DFT results

DFT-PBEsol run on tetragonal Hf2ZrSnSi4O16 in P-4m2 finished: mean electron mass = 0.60 m_e
rev-vdW-DF2 run on orthorhombic InOBr in Pmmn, sheet, 1L nanosheet finished: mean electron mass = 0.34 m_e
DFT-PBE run on LaLuSc2Al4O12 in C2/m (remark: doubtful) finished: mean electron mass = 0.50 m_e
r²SCAN+D3(BJ) run on 4H-PbI2 in P63mc, sheet, 2L finished: mean electron mass = 0.27 m_e